Simulation summary

ScFeGa3 (space group Pm-3m) | DFT (r2SCAN) | mean energy of a set of vacancies 0.57 eV
Al1 Fe3 Zr2 (space group P63/mmc) | DFT (r2SCAN) | mean energy of a set of vacancies 2.82 eV
Ca2 Rh12 Si7 (space group P-6) | DFT (r2SCAN) | mean energy of a set of vacancies 1.59 eV
Ac3 Ca1 (space group P63/mmc) | DFT (r2SCAN) | mean energy of a set of vacancies 1.54 eV
Be9 Nb2 Ta1 (space group R-3m) | DFT (r2SCAN) | mean energy of a set of vacancies 1.98 eV
GdAg2 (space group I4/mmm) | DFT (r2SCAN) | mean energy of a set of vacancies 1.32 eV
Al2 Ca1 Ni3 (space group P6/mmm) | r2SCAN+rVV10 | mean energy of a set of vacancies 1.72 eV
Fe3Co4 (space group I4/mmm) | DFT (r2SCAN) | mean energy of a set of vacancies 1.98 eV
Ag7 Al5 Dy1 (space group Imm2) | DFT (r2SCAN) | mean energy of a set of vacancies 0.89 eV
Ni3 Rh1 Si4 (space group Pm) | DFT (r2SCAN) | mean energy of a set of vacancies 1.55 eV
Ni1 Zn4 Zr1 (space group Pmma) | DFT (r2SCAN) | mean energy of a set of vacancies 0.60 eV
CaFe4Al8 (space group I4/mmm) | DFT (r2SCAN) | mean energy of a set of vacancies 1.87 eV
V2SiC (space group P63/mmc) | DFT (r2SCAN) | mean energy of a set of vacancies 1.84 eV
Al3 Ga1 U2 (space group R-3m) | DFT (r2SCAN) | mean energy of a set of vacancies 1.65 eV
Al1 Nb6 Sn1 (space group Pm-3) | DFT (r2SCAN) | mean energy of a set of vacancies 2.11 eV
Gd2 Zn1 (space group I4/mmm) | DFT (r2SCAN) | mean energy of a set of vacancies 1.64 eV